Relaxed structures from a DFT study of Ni on In's site at the P core of the 90° Shockley partial in InP (F-43m)

They can include metastable forms and reference structures, such as a clean host or a free molecule. Learned potentials proposed many of the starting structures, and made any amorphous part.

The defect in the dipole's cell (In287NiP288, charge +1, net moment 4 μB), relaxed in r2SCAN:
576
Lattice="20.4103 -20.5032 0.021 22.9027 20.5032 -0.0398 0 0 16.707" pbc="T T T"
P 11.42 -10.684 0.019
P 21.145 -7.262 0.003
P 28.308 -7.259 0.004
In 8.951 -6.401 0.013
In 23.558 -6.397 0
In 30.71 -6.415 0.015
P 30.785 -3.859 0.016
P 8.858 -3.836 0.01
P 23.715 -3.838 -0.005
In 18.933 -2.988 0.002
P 3.571 -0.446 0.022
P 19.324 -0.447 0.004
In 8.176 0.44 0.037
P 36.88 2.935 -0.008
P 22.062 2.985 -0.006
P 15.007 3.11 -0.011
In 17.387 3.914 -0.001
In 24.487 3.857 -0.01
P 31.886 6.338 0.034
P 24.595 6.414 -0.005
P 17.439 6.454 0.005
In 34.307 7.23 -0.011
In 19.835 7.288 -0.004
In 27.019 7.252 -0.001
P 12.646 9.817 -0.019
P 19.839 9.836 0.001
P 27.051 9.817 -0.008
In 15.03 10.684 0.011
In 22.234 10.693 -0.012
In 29.472 10.662 0.004
P 14.972 13.233 0.041
P 29.44 13.23 -0.02
P 22.179 13.251 -0.021
In 17.37 14.042 -0.017
In 24.582 14.097 -0.027
In 31.87 3.752 0.102
In 33.213 -3.101 0.185
In 14.557 0.602 0.202
P 33.938 -0.623 0.881
In 12.05 0.636 1.427
P 36.007 -0.629 1.736
P 12.749 -3.719 1.944
In 12.673 -6.312 2.036
P 30.046 -0.501 2.014
In 25.386 0.438 1.993
In 40.856 0.442 2.027
P 11.437 3.065 2.005
In 6.754 3.901 2.03
In 13.8 3.977 2.043
In 9.065 7.307 2.035
P 20.813 16.646 2.036
In 23.205 17.504 2.036
P 22.863 20.056 2.027
P 17.631 -17.511 2.083
In 20.037 -16.651 2.087
P 19.917 -14.097 2.088
P 27.091 -14.062 2.073
In 15.029 -13.274 2.095
In 22.318 -13.238 2.086
P 15.039 -10.691 2.091
P 22.289 -10.684 2.087
P 29.45 -10.665 2.081
In 31.862 -9.879 2.088
In 10.216 -9.79 2.112
In 17.466 -9.829 2.093
In 24.688 -9.818 2.088
P 17.521 -7.259 2.099
P 24.725 -7.266 2.088
P 31.844 -7.35 2.091
P 10.235 -7.197 2.098
In 19.951 -6.407 2.093
In 27.126 -6.416 2.085
P 27.233 -3.861 2.083
P 5.214 -3.836 2.097
P 20.106 -3.845 2.098
In 36.498 -3.146 2.092
In 7.637 -2.963 2.13
In 22.539 -2.973 2.08
In 29.636 -3.044 2.097
In 15.284 -2.944 2.066
P 15.854 -0.443 2.147
P 22.935 -0.43 2.062
In 4.76 0.432 2.111
In 18.247 0.431 2.127
P 4.4 2.976 2.068
P 18.497 2.985 2.09
P 25.705 2.986 2.065
In 35.542 3.708 2.079
In 28.166 3.809 2.072
In 20.899 3.853 2.089
P 35.51 6.309 2.067
P 21 6.409 2.087
P 28.242 6.38 2.081
P 13.844 6.5 2.081
In 30.679 7.216 2.128
In 16.249 7.298 2.087
In 23.404 7.275 2.085
P 16.234 9.841 2.096
P 23.432 9.835 2.08
P 30.707 9.803 2.092
In 18.631 10.677 2.086
In 25.843 10.685 2.079
P 18.574 13.226 2.08
P 25.806 13.25 2.066
In 20.96 14.09 2.066
In 28.222 14.101 2.071
In 34.225 -6.517 2.207
P 7.225 -0.411 2.22
P 33.035 2.871 2.248
P 34.143 -3.984 2.368
In 32.363 0.392 2.637
P 12.179 -0.401 3.85
P 39.573 -0.438 4.046
In 28.83 0.42 4.046
In 37.08 0.418 3.98
In 11.604 -2.91 4.093
P 26.438 -0.44 4.138
In 1.136 0.431 4.143
P 14.908 2.987 4.122
P 36.854 2.964 4.148
P 7.92 3.123 4.145
In 39.29 3.832 4.125
In 10.306 3.978 4.099
P 10.264 6.503 4.123
P 24.424 16.642 4.132
In 19.626 17.522 4.126
P 21.234 -17.522 4.175
In 23.623 -16.651 4.176
P 16.279 -14.109 4.177
P 23.509 -14.103 4.176
In 18.697 -13.25 4.176
In 25.898 -13.24 4.172
P 11.424 -10.694 4.193
P 18.68 -10.689 4.177
P 25.857 -10.695 4.176
In 28.251 -9.856 4.172
In 13.835 -9.781 4.172
In 21.093 -9.831 4.176
P 21.143 -7.273 4.177
P 28.25 -7.322 4.178
P 13.865 -7.191 4.153
In 30.666 -6.586 4.188
In 16.318 -6.375 4.185
In 23.551 -6.404 4.175
In 9.024 -6.286 4.188
P 30.64 -4.067 4.179
P 37.691 -3.9 4.198
P 16.438 -3.808 4.195
P 23.692 -3.849 4.173
P 9.052 -3.671 4.186
In 3.927 -3.011 4.174
In 18.913 -2.972 4.185
In 26.101 -2.987 4.169
P 3.549 -0.461 4.159
P 19.344 -0.436 4.242
In 14.639 0.428 4.204
In 21.786 0.432 4.182
P 29.356 2.941 4.187
P 22.082 2.983 4.17
In 17.31 3.848 4.166
In 24.506 3.849 4.159
P 31.881 6.336 4.242
P 17.398 6.405 4.177
P 24.613 6.412 4.165
In 34.311 7.218 4.163
In 12.664 7.315 4.171
In 19.801 7.256 4.172
In 27.035 7.266 4.166
P 12.643 9.844 4.175
P 19.819 9.811 4.171
P 27.076 9.838 4.162
In 15.053 10.635 4.206
In 22.217 10.677 4.166
In 29.5 10.704 4.173
P 22.165 13.235 4.155
P 29.503 13.291 4.154
In 17.389 14.05 4.181
In 24.567 14.084 4.151
In 8.272 0.617 4.318
In 31.854 3.753 4.334
P 15.02 13.169 4.253
In 32.931 -3.128 4.482
P 32.255 -0.639 5.126
In 10.967 0.634 5.804
P 30.179 -0.633 5.956
P 36.129 -0.508 6.13
In 40.818 0.429 6.139
P 4.398 2.986 6.243
P 11.43 3.092 6.193
In 13.849 3.887 6.235
P 13.835 6.432 6.245
In 9.069 7.302 6.223
In 25.842 10.673 6.249
P 25.8 13.237 6.237
In 20.964 14.094 6.244
In 28.215 14.085 6.235
P 20.817 16.653 6.226
In 23.206 17.513 6.222
P 22.856 20.067 6.182
P 17.606 -17.52 6.259
In 20.019 -16.662 6.262
P 19.906 -14.105 6.268
P 27.092 -14.061 6.27
In 15.071 -13.231 6.267
In 22.31 -13.247 6.267
P 15.055 -10.661 6.257
P 22.281 -10.692 6.268
P 29.453 -10.665 6.262
In 31.858 -9.858 6.291
In 10.217 -9.793 6.28
In 17.482 -9.82 6.265
In 24.68 -9.827 6.264
P 17.534 -7.257 6.26
P 24.712 -7.276 6.267
P 31.846 -7.327 6.301
P 10.232 -7.2 6.276
In 19.961 -6.406 6.266
In 27.116 -6.443 6.272
In 12.67 -6.319 6.261
P 5.203 -3.855 6.253
P 27.199 -3.893 6.272
P 20.115 -3.849 6.265
P 12.738 -3.723 6.261
In 29.598 -3.128 6.261
In 36.495 -3.059 6.281
In 7.624 -2.978 6.253
In 22.547 -2.98 6.272
In 15.25 -2.921 6.299
P 7.063 -0.456 6.293
P 22.94 -0.439 6.273
In 4.66 0.437 6.251
In 18.098 0.438 6.306
In 25.357 0.452 6.26
P 18.474 2.981 6.256
P 25.687 2.997 6.26
In 20.889 3.842 6.251
In 28.132 3.842 6.251
In 35.639 3.827 6.281
In 6.76 3.903 6.264
P 20.995 6.402 6.257
P 28.231 6.404 6.264
P 35.559 6.392 6.254
In 30.667 7.239 6.311
In 16.235 7.268 6.272
In 23.402 7.264 6.251
P 16.235 9.812 6.298
P 23.429 9.825 6.251
P 30.702 9.819 6.269
In 18.632 10.656 6.263
P 18.587 13.205 6.262
In 34.239 -6.516 6.365
P 15.618 -0.376 6.406
P 33.222 2.925 6.434
P 34.177 -3.98 6.502
In 33.845 0.444 6.83
P 10.534 -0.472 8.07
In 29.149 0.421 8.211
In 37.361 0.389 8.169
P 21.232 -17.525 8.349
In 25.899 -13.199 8.349
In 28.281 -9.805 8.349
P 13.893 -7.232 8.33
P 16.481 -3.842 8.347
In 3.96 -2.997 8.349
In 11.281 -2.953 8.263
P 39.754 -0.457 8.273
P 26.649 -0.433 8.272
In 1.127 0.425 8.331
In 21.747 0.439 8.34
P 7.942 2.996 8.326
P 22.061 2.986 8.346
P 29.394 2.966 8.317
P 15.006 3.106 8.343
In 39.289 3.844 8.323
In 10.286 3.948 8.297
In 24.485 3.858 8.344
P 24.594 6.415 8.347
P 10.257 6.477 8.307
In 34.306 7.231 8.347
In 12.664 7.28 8.332
In 19.834 7.288 8.349
P 12.65 9.811 8.343
P 27.049 9.817 8.345
In 22.234 10.693 8.341
P 29.438 13.231 8.333
P 22.18 13.251 8.333
In 17.383 14.035 8.345
In 24.583 14.097 8.327
P 24.453 16.657 8.307
In 19.61 17.487 8.328
In 23.621 -16.654 8.354
P 16.283 -14.097 8.36
P 23.518 -14.099 8.354
In 18.7 -13.241 8.359
P 11.42 -10.684 8.374
P 18.68 -10.679 8.358
P 25.88 -10.655 8.352
In 13.842 -9.81 8.352
In 21.095 -9.821 8.358
P 21.146 -7.261 8.36
P 28.308 -7.259 8.359
In 8.95 -6.401 8.366
In 16.336 -6.401 8.351
In 23.559 -6.396 8.36
In 30.712 -6.42 8.385
P 30.789 -3.862 8.384
P 37.661 -3.925 8.377
P 8.858 -3.837 8.363
P 23.722 -3.837 8.363
In 18.933 -2.986 8.355
In 26.143 -2.964 8.372
P 3.574 -0.446 8.373
P 19.325 -0.446 8.355
In 8.173 0.439 8.393
P 36.88 2.925 8.35
In 17.385 3.913 8.352
P 31.887 6.332 8.396
P 17.438 6.453 8.359
In 27.018 7.253 8.354
P 19.838 9.836 8.354
In 15.041 10.658 8.39
In 29.47 10.663 8.357
P 14.997 13.199 8.448
In 31.879 3.742 8.484
In 14.55 0.597 8.553
In 33.205 -3.125 8.716
P 33.941 -0.628 9.256
In 12.046 0.635 9.788
P 36.014 -0.654 10.088
P 12.749 -3.721 10.298
P 17.634 -17.511 10.437
In 20.039 -16.649 10.44
P 19.919 -14.096 10.443
P 27.092 -14.058 10.427
In 15.028 -13.278 10.449
In 22.321 -13.236 10.441
P 15.038 -10.694 10.445
P 22.295 -10.681 10.442
P 29.455 -10.661 10.434
In 31.864 -9.867 10.446
In 17.465 -9.829 10.447
In 24.694 -9.814 10.444
P 24.734 -7.262 10.445
In 19.95 -6.406 10.448
In 27.137 -6.411 10.449
In 12.672 -6.313 10.39
In 22.536 -2.971 10.44
In 15.283 -2.944 10.419
P 30.071 -0.512 10.371
P 22.938 -0.428 10.417
In 25.393 0.439 10.356
In 40.859 0.442 10.383
P 4.4 2.977 10.422
P 18.496 2.984 10.443
P 25.704 2.988 10.419
P 11.437 3.065 10.36
In 35.532 3.698 10.438
In 28.165 3.808 10.431
In 6.754 3.905 10.384
In 20.897 3.854 10.441
In 13.802 3.973 10.398
P 35.509 6.302 10.421
P 20.999 6.41 10.44
P 28.241 6.38 10.435
P 13.846 6.496 10.437
In 9.066 7.311 10.391
In 16.253 7.288 10.448
In 23.403 7.275 10.438
P 23.432 9.835 10.433
P 30.705 9.805 10.445
In 18.636 10.673 10.445
In 25.843 10.685 10.432
P 18.581 13.221 10.444
P 25.806 13.249 10.42
In 20.965 14.086 10.426
In 28.221 14.102 10.424
P 20.834 16.642 10.408
In 23.218 17.506 10.396
P 22.867 20.058 10.381
In 10.215 -9.79 10.466
P 17.52 -7.26 10.453
P 31.853 -7.343 10.452
P 10.234 -7.197 10.451
P 27.284 -3.861 10.457
P 5.215 -3.835 10.451
P 20.104 -3.844 10.453
In 36.42 -3.188 10.488
In 29.708 -3.063 10.529
In 7.638 -2.965 10.484
P 15.857 -0.444 10.498
In 4.758 0.433 10.465
In 18.248 0.431 10.478
In 30.678 7.219 10.482
P 16.243 9.826 10.47
In 34.219 -6.457 10.577
P 7.221 -0.414 10.573
P 33.042 2.82 10.616
P 34.05 -3.952 10.943
In 32.393 0.311 11.089
P 12.192 -0.404 12.206
In 37.074 0.413 12.326
In 11.607 -2.91 12.447
P 39.572 -0.436 12.398
In 28.857 0.402 12.406
P 21.238 -17.518 12.529
In 23.627 -16.644 12.53
P 16.28 -14.109 12.531
P 23.518 -14.094 12.53
In 18.698 -13.25 12.529
In 25.907 -13.224 12.526
P 11.423 -10.696 12.546
P 18.681 -10.689 12.53
P 25.879 -10.676 12.529
In 13.834 -9.783 12.525
In 21.095 -9.83 12.53
In 28.276 -9.819 12.525
P 21.146 -7.271 12.53
P 28.3 -7.28 12.531
P 13.864 -7.193 12.506
In 30.708 -6.463 12.533
In 16.316 -6.376 12.538
In 23.554 -6.403 12.529
In 9.024 -6.285 12.542
P 16.434 -3.809 12.548
P 23.699 -3.847 12.526
P 9.052 -3.67 12.541
In 3.933 -3.009 12.531
In 18.907 -2.971 12.537
In 26.113 -2.993 12.525
P 3.549 -0.46 12.514
P 26.453 -0.444 12.493
In 1.136 0.434 12.498
In 21.785 0.434 12.535
P 29.356 2.934 12.54
P 14.91 2.985 12.476
P 22.081 2.985 12.522
P 36.856 2.961 12.499
P 7.918 3.125 12.5
In 17.313 3.843 12.522
In 39.289 3.831 12.479
In 24.504 3.85 12.512
In 10.305 3.977 12.452
P 17.402 6.399 12.537
P 24.612 6.414 12.519
P 10.265 6.503 12.477
In 34.309 7.215 12.515
In 12.665 7.317 12.524
In 19.803 7.255 12.528
In 27.034 7.266 12.52
P 12.643 9.845 12.529
P 19.824 9.808 12.529
P 27.075 9.838 12.516
In 22.22 10.675 12.522
In 29.498 10.706 12.525
P 22.17 13.233 12.513
P 29.502 13.293 12.507
In 17.38 14.049 12.538
In 24.57 14.084 12.506
P 24.433 16.642 12.49
In 19.617 17.525 12.479
P 30.935 -3.955 12.554
P 37.69 -3.905 12.56
P 19.343 -0.435 12.595
In 14.649 0.427 12.557
P 31.88 6.333 12.591
In 15.048 10.651 12.563
P 15.011 13.179 12.612
In 8.26 0.618 12.673
In 31.854 3.748 12.675
Ni 32.965 -2.993 12.762
P 32.287 -0.871 13.507
In 10.959 0.632 14.144
P 30.2 -0.648 14.319
P 36.135 -0.494 14.486
In 40.814 0.429 14.492
P 11.43 3.088 14.546
P 22.854 20.069 14.535
P 17.607 -17.519 14.612
In 20.02 -16.661 14.615
P 19.908 -14.104 14.621
P 27.094 -14.055 14.623
In 15.067 -13.236 14.619
In 22.312 -13.246 14.62
P 15.053 -10.664 14.61
P 22.285 -10.69 14.62
P 29.458 -10.657 14.614
In 10.217 -9.793 14.632
In 17.48 -9.821 14.617
In 24.684 -9.826 14.614
In 31.86 -9.836 14.637
P 17.533 -7.259 14.613
P 24.719 -7.276 14.618
P 31.846 -7.309 14.641
P 10.232 -7.2 14.629
In 19.959 -6.406 14.618
In 27.123 -6.442 14.616
In 12.67 -6.32 14.614
P 5.204 -3.855 14.61
P 27.236 -3.899 14.61
P 34.009 -3.856 14.593
P 20.11 -3.849 14.615
P 12.738 -3.724 14.614
In 29.651 -3.151 14.553
In 36.392 -3.059 14.581
In 7.623 -2.977 14.608
In 22.54 -2.979 14.616
P 7.058 -0.455 14.649
P 22.939 -0.438 14.624
In 4.657 0.438 14.608
In 25.358 0.451 14.606
P 4.398 2.988 14.597
P 18.477 2.979 14.612
P 25.685 2.997 14.611
In 20.89 3.841 14.606
In 28.132 3.839 14.601
In 35.627 3.814 14.627
In 6.758 3.908 14.617
In 13.849 3.887 14.587
P 13.835 6.432 14.598
P 20.997 6.401 14.613
P 28.231 6.402 14.616
P 35.555 6.382 14.604
In 9.07 7.31 14.574
In 16.234 7.27 14.626
In 23.403 7.263 14.606
P 16.235 9.813 14.647
P 23.431 9.824 14.607
P 30.701 9.821 14.62
In 18.632 10.657 14.617
In 25.843 10.672 14.604
P 18.586 13.204 14.616
P 25.801 13.236 14.592
In 20.962 14.093 14.596
In 28.216 14.085 14.59
P 20.822 16.652 14.571
In 23.208 17.516 14.574
In 34.206 -6.394 14.674
In 15.249 -2.921 14.654
In 18.099 0.437 14.661
In 30.666 7.242 14.657
P 15.62 -0.376 14.762
P 33.21 2.903 14.769
In 33.814 0.407 15.12
P 10.537 -0.471 16.413
In 29.146 0.409 16.535
In 37.357 0.401 16.518
In 11.281 -2.953 16.615
P 39.748 -0.454 16.627
P 26.642 -0.434 16.62
In 10.287 3.949 16.649
P 21.231 -17.524 16.703
In 23.62 -16.654 16.708
P 16.283 -14.094 16.712
P 23.518 -14.099 16.707
In 18.701 -13.239 16.711
In 25.898 -13.199 16.703
P 18.68 -10.678 16.71
P 25.88 -10.655 16.705
In 13.842 -9.81 16.705
In 21.094 -9.822 16.708
In 28.281 -9.804 16.701
P 13.892 -7.232 16.683
In 16.336 -6.402 16.705
P 37.632 -3.919 16.664
P 16.481 -3.843 16.702
In 3.958 -2.997 16.704
In 26.134 -2.965 16.687
In 1.124 0.425 16.685
In 21.746 0.438 16.691
P 7.943 2.998 16.677
P 29.39 2.959 16.667
In 39.29 3.849 16.674
P 10.258 6.478 16.657
In 12.664 7.285 16.682
P 24.45 16.657 16.661
In 19.589 17.489 16.65
